## YAlO<sub>3</sub> (space group R-3c)
r²SCAN results
rms vibrational amplitude of yttrium along a single axis at T = 0 K: 0.038 Å
rms vibrational amplitude of aluminum along a single axis at T = 0 K: 0.040 Å
rms vibrational amplitude of oxygen along a single axis at T = 0 K: 0.055 Å

## Ni<sub>5</sub>Ir (space group P-62m)
r²SCAN results
rms vibrational amplitude of nickel along a single axis at T = 0 K: 0.040 Å
rms vibrational amplitude of iridium along a single axis at T = 0 K: 0.027 Å

## BiSiTe3 (space group R-3)
r²SCAN+rVV10 results
rms vibrational amplitude of bismuth along a single axis at T = 0 K: 0.039 Å
rms vibrational amplitude of silicon along a single axis at T = 0 K: 0.052 Å
rms vibrational amplitude of tellurium along a single axis at T = 0 K: 0.043 Å

## Sr<sub>2</sub>CoRhO<sub>6</sub> (space group C2/m)
r²SCAN+U results
rms vibrational amplitude of strontium along a single axis at T = 0 K: 0.041 Å
rms vibrational amplitude of cobalt along a single axis at T = 0 K: 0.039 Å
rms vibrational amplitude of rhodium along a single axis at T = 0 K: 0.029 Å
rms vibrational amplitude of oxygen along a single axis at T = 0 K: 0.060 Å

## BaV(SO4)2 (space group R-3)
r²SCAN+U results
rms vibrational amplitude of barium along a single axis at T = 0 K: 0.039 Å
rms vibrational amplitude of vanadium along a single axis at T = 0 K: 0.041 Å
rms vibrational amplitude of sulfur along a single axis at T = 0 K: 0.041 Å
rms vibrational amplitude of oxygen along a single axis at T = 0 K: 0.061 Å

## Cr<sub>3</sub>Ir (space group Pm-3n)
r²SCAN results
rms vibrational amplitude of chromium along a single axis at T = 0 K: 0.040 Å
rms vibrational amplitude of iridium along a single axis at T = 0 K: 0.028 Å

## rock-salt DyAs
r²SCAN results
rms vibrational amplitude of dysprosium along a single axis at T = 0 K: 0.033 Å
rms vibrational amplitude of arsenic along a single axis at T = 0 K: 0.039 Å

## Mg<sub>2</sub>Al<sub>2</sub>Se<sub>3</sub>S<sub>2</sub> (space group P-3m1)
r²SCAN+rVV10 results
rms vibrational amplitude of magnesium along a single axis at T = 0 K: 0.060 Å
rms vibrational amplitude of aluminum along a single axis at T = 0 K: 0.052 Å
rms vibrational amplitude of selenium along a single axis at T = 0 K: 0.043 Å
rms vibrational amplitude of sulfur along a single axis at T = 0 K: 0.054 Å

## ScB<sub>4</sub> (space group P4/mbm)
r²SCAN results
rms vibrational amplitude of scandium along a single axis at T = 0 K: 0.049 Å
rms vibrational amplitude of boron along a single axis at T = 0 K: 0.054 Å

## Zn2Mn(PO4)2 (space group P21/c)
r²SCAN+U results
rms vibrational amplitude of zinc along a single axis at T = 0 K: 0.045 Å
rms vibrational amplitude of manganese along a single axis at T = 0 K: 0.046 Å
rms vibrational amplitude of phosphorus along a single axis at T = 0 K: 0.041 Å
rms vibrational amplitude of oxygen along a single axis at T = 0 K: 0.060 Å

## YNbN<sub>2</sub> (space group P6<sub>3</sub>/mmc)
r²SCAN results
rms vibrational amplitude of yttrium along a single axis at T = 0 K: 0.032 Å
rms vibrational amplitude of niobium along a single axis at T = 0 K: 0.029 Å
rms vibrational amplitude of nitrogen along a single axis at T = 0 K: 0.050 Å

## In2S3 (space group I41/amd)
r²SCAN results
rms vibrational amplitude of indium along a single axis at T = 0 K: 0.042 Å
rms vibrational amplitude of sulfur along a single axis at T = 0 K: 0.052 Å